First-principles data

wurtzite GaN with Sc on 33.3% of the cation sites, (0001) film at +2% biaxial strain, one quasi-random Ga32Sc16N48 cell, uniform polarization reversal through the layered hexagonal structure | LDA | spontaneous polarization P$_s$ (half the switched charge along c): 106.6 μC cm⁻²
W(O)H₂⁻ + O dissociation channel of electron attachment to an isolated WO₂H₂ molecule | PBE0-D3(BJ)//ωB97X-D3(BJ) (remark: not checked against measurements; a ground state's spin is unsure) | reaction threshold energy from thermochemistry at 0 K: 6.08 eV
P21/c ZrO$_2$ with 3.12% of the cations replaced by Sr, charge-balanced by O vacancies at 1.56% site concentration, in-plane lattice fixed to the polar phase's (001) plane at +1% biaxial strain, most stable orientation of this phase, one Zr$_{31}$SrO$_{63}$ special quasirandom structure | HSE06 on r2SCAN+rVV10 geometries (remark: not checked against measurements) | total energy relative to the ferroelectric orthorhombic (Pca2_1) film: -45.3 meV per formula unit
4H-SiC, substitutional beryllium on the carbon site (BeC), lowest formation energy configuration for each q | HSE (remark: it may have changed its form; not checked against measurements) | strain-induced shift in formation energy under +2% in-plane biaxial strain on (001), q = -1, E$_F$ = E$_{VBM}$: -649 meV
alpha-cristobalite SiO$_2$ (101) surface carrying 4.9 × 10¹⁴ single silanols/cm², cell's unreacted O-H bonds (5, held in place) around the step O-H* + Hf(MeCp)2Me(OMe) → O-Hf(MeCp)2(OMe)* + CH4, 1.6 nm² supercell | PBEsol Born charges (remark: not checked against measurements; rough, from few k-points) | combined infrared band strength of their stretches prior to the step, for polarisation normal to the surface: 34 km/mol
MgO, boron–boron complex (BMg–BMg), charge 0, C2 symmetry, local vibrational mode: the 5th highest of 6 | r²SCAN (remark: its lab check passed, but had no case like this; the structure may be metastable in r2SCAN; may lie within the host's longitudinal optical band) | harmonic wavenumber ν̃: 729 cm-1 | harmonic vibrational wavenumber after ¹¹B → ¹⁰B substitution at both B sites of the defect: 747 cm-1
otherwise H-passivated Si(001)-2×1 surface, reaction H* + Br* → HBr(g) (recombinative desorption) at the two atoms of one dimer (Si-H and Ge-Br), surface cell area 2.36 nm² | r2SCAN+rVV10 (remark: the saddle may be that of another motion) | TS distance between the H and Br atoms that become bonded: 1.42 Å | TS bond length of the Si–H bond that is cleaved: 4.06 Å | TS bond length of the Ge–Br bond that is cleaved: 3.01 Å | lower limit of the transition-state imaginary frequency: 108 cm-1
GaP [F-43m, No. 216], P vacancy at the antiphase boundary on (110), slid along the fault plane from the ideal geometry, net charge +1, vs. the equivalent bulk site | HSE06 on r2SCAN geometries (VASP) (remark: not checked against measurements; the reference site may not be converged) | E$_{seg}$ (1.0 Å from the fault midplane, coordinated by 1 P + 3 Ga): -0.854 eV | site energy at 2.9 Å from the fault center with 4 Ga neighbors: -0.347 eV